triclinic Sn<sub>2</sub>W<sub>2</sub>TeS<sub>7</sub> (P1) / HSEsol (remark: doubtful: it includes the strain energy of another functional's geometry) / energy of mixing from WSnTe4 and WSnS4 in the Cm structure -7.123 meV/atom
triclinic Sn<sub>2</sub>W<sub>2</sub>Te<sub>3</sub>S<sub>5</sub> (P1) / HSEsol (remark: doubtful: it includes the strain energy of another functional's geometry) / energy of mixing from WSnTe4 and WSnS4 in the Cm structure 6.376 meV/atom